Compound  Space group  Case  Functional  Remark  Result
ordered Cu₂Cd₀.₅Hg₀.₅SiO₄  Pm, no. 6  -  PBEsol+D3(BJ)  doubtful: it includes the strain energy of another functional's geometry  formation energy -1.31 eV per atom
ordered Sc₂S₀.₅Te₂.₅  P1̄, no. 2  -  r2SCAN  -  density of states within about 0.4 eV of the Fermi level 0.203 states/eV per atom
(100)-oriented IrAsTe surface  P2₁/c, no. 14  12.4 Å thick film  HSE06  doubtful: it includes the strain energy of another functional's geometry  surface energy 0.79 J/m²
VW₅N₆  P6̄m2, no. 187  carbon substituting for nitrogen (C_N) (site 1 of 3), sublattice concentration 1/24  PBEsol  -  substitution energy -0.31 eV
Sb₈Te₃  C2/m, no. 12  -  r2SCAN-L  -  density of states within about 0.4 eV of the Fermi level 0.171 states/eV per atom
(110)-oriented WCo₃Al₂ surface  P4/mmm, no. 123  7.7 Å thick film  HSE06  -  work function 4.70 eV
tetragonal barium tungstate  -  cadmium substituting for tungsten (Cd_W), sublattice concentration 1/8  BLYP  -  net spin moment of the cell 4 μB; largest spin moment on one atom 0.879 μB
LiSr₃Ru₂O₉  P3̄, no. 147  barium substituting for strontium (Ba_Sr) (site 1 of 2), sublattice concentration 1/9  optB88-vdW  -  density of states within about 0.4 eV of the Fermi level 0.581 states/eV per atom
CsBr (cesium bromide)  -  (101̄0) thin film, around 13 angstroms thick, outermost cesium swapped out for rubidium  PBEsol  -  computed band gap 3.94 eV
Hf2NiC  Cmcm  -  PBEsol  -  density of states within about 0.2 eV of the Fermi level 0.430 states/eV per atom; shear modulus (Hill average) 92.30 GPa; Young's modulus (Hill average) 238.9 GPa; Poisson's ratio (Hill average) 0.294; longitudinal speed of sound in a polycrystal 5.016 km/s; transverse speed of sound in a polycrystal 2.710 km/s
LaTi₂Ga₄  I4/mmm, no. 139  -  PBEsol  -  elastic constant C33 149.7 GPa; elastic constant C44 6.73 GPa; Poisson's ratio (Hill average) 0.369
CsIn₅S₈  C2/m, no. 12  neutral indium vacancy (V_In) (site 3 of 3), 42-atom simulation cell  HSE06  -  computed widest gap near the Fermi level 1.722 eV; computed gap between filled and empty levels 0.000 eV
MgCuIn4  I4/mcm  neutral Cu vacancy, 24-atom cell, from the pure elements  r2SCAN  -  formation energy 0.50 eV
YB2C2  I4/mcm  -  optB86b-vdW  -  density of states within about 0.2 eV of the Fermi level 0.171 states/eV per atom
(101)-oriented Ca₃Ga₂O₆ surface  I4/mmm, no. 139  11.1 Å thick film  r2SCAN+D3(BJ)-ATM  -  ionization potential 5.40 eV
SrMgZn₂Si₂  P3̄m1, no. 164  -  MACE-MPA-0 (machine-learned potential)  -  lowest optical phonon at the zone centre (negative if imaginary) 77.29 cm⁻¹
(100)-oriented LaPdMnGe₂ surface  I4̄m2, no. 119  8.5 Å thick film  HSE06  -  density of states within about 0.2 eV of the Fermi level 0.334 states/eV per atom; spin polarisation near the Fermi level 51.60 %; largest spin moment on one atom 4.162 μB
MgV₂O₄  I4₁/amd, no. 141  palladium substituting for vanadium (Pd_V), sublattice concentration 1/8  r2SCAN  -  lattice constant a 5.880 Å; lattice constant c 8.699 Å; mean distance from the doped site to its 6 nearest neighbours 2.274 Å
Mg₂ZrRh₄Ge  P4/mmm, no. 123  niobium substituting for zirconium (Nb_Zr), sublattice concentration 1/4  PBEsol  -  density of states within about 0.4 eV of the Fermi level 0.341 states/eV per atom
(112̄0)-oriented AuBi₂Sb surface  R3̄m, no. 166  10.7 Å thick film  HSE06  doubtful: it includes the strain energy of another functional's geometry  surface energy 0.36 J/m²
NbMoS₃Se  Cm, no. 8  two-dimensional (2D) nanosheet, 2-layer  rVV10  -  net magnetic moment 0.02 μB per atom
(100)-oriented FrNa₂Bi surface  Pmmn, no. 59  8.2 Å thick film  MS-B86bl  doubtful: it includes the strain energy of another functional's geometry  surface energy 0.28 J/m²
Ba₂N (dibarium nitride)  R3̄m, no. 166  (101̄1)-oriented surface, 16.8 Å thick film  HSE06  doubtful: it includes the strain energy of another functional's geometry  surface energy 0.23 J/m²
La₆RuSn₂  P6̄2m, no. 189  -  r2SCAN+SOC  doubtful: it includes the strain energy of another functional's geometry  formation energy -0.58 eV per atom
Zr2Ag3  I4/mmm  (110) surface, 7.1 Å film  LDA  -  work function 4.31 eV
Te₂As₂S  -  two-dimensional (2D) nanosheet  HSE06  -  electron affinity 5.10 eV
(110)-oriented W₃RuIr₂ surface  P4/mmm, no. 123  7.8 Å thick film  HSE06  -  density of states within about 0.2 eV of the Fermi level 0.740 states/eV per atom
Ge4Zn2O4Br3Cl  P1  -  r2SCAN+rVV10  -  volume 18.4 Å³ per atom
monoclinic tungsten trioxide  P2₁/c, no. 14  lanthanum substituting for tungsten (La_W) (site 2 of 2), sublattice concentration 1/8  r2SCAN  -  largest spin moment on one atom 0.849 μB
Al5P3As2  C2  neutral As vacancy, 30-atom cell  r2SCAN+D3(BJ)-ATM  -  net spin moment of the cell 1 μB; largest spin moment on one atom 0.076 μB
CoAgAl₂  I4̄m2, no. 119  nickel substituting for cobalt (Ni_Co), sublattice concentration 1/9  PBEsol  -  substitution energy -0.42 eV
D022 VAl3  I4/mmm  Au substituting for V, 11.1% Au  OFR2  -  density of states within about 0.4 eV of the Fermi level 0.310 states/eV per atom